DFT results

Within DFT (LDA), Cs₂BaCl₂Br₂ (space group I4/mmm, #139) (remark: doubtful) is found to have a lowest zone-center optical phonon frequency (negative if imaginary) of -50.59 1/cm.